Computed values

compound & symmetry & theory & relative energy vs. the R-3m polymorph [meV atom⁻¹] \\
\hline
zinc-blende Si$_{0.5}$Ge$_{0.5}$ & - & SevenNet-0 (machine-learned potential) & 1.64 \\
ordered Mg$_{0.75}$Zn$_{0.25}$O & Pm-3m, cubic & GGA-PBE & -5.04 \\
ordered Hf$_{0.5}$Zr$_{0.5}$O$_2$ & P2$_1$/c, monoclinic & MACE-MPA-0 (machine-learned potential) & -42.16 \\